r2SCAN+rVV10 predicts that R-3c alumina(0001) on top of P-3m1 CaZn2P2(0001) has a work of separation W_sep of 1.21 J/m², a d_min (film–substrate) of 2.03 angstrom and an interface dipole potential of -0.745 eV. r2SCAN+rVV10 gives C2/m NbAs2(001) on P-3m1 CaO2H2(0001), fit 2 (remark: this method failed a lab check: work of separation) a work of separation W_sep of 0.489 J/m². r2SCAN+rVV10 with HSE06 band edges gives a Pm-3m YMg(110) contact on F-43m gallium nitride (110) (remark: this method failed a lab check: a barrier's change between two metals on one substrate) a ΦBn of 0.957 eV and a ΦBp of 2.05 eV. r2SCAN+rVV10 predicts that Pnma calcium stannate (100) on top of R-3c lanthanum aluminate (10-14) has a work of separation W_sep of 3.43 J/m², a d_min (film–substrate) of 1.93 angstrom and an interface dipole potential of 0.156 eV.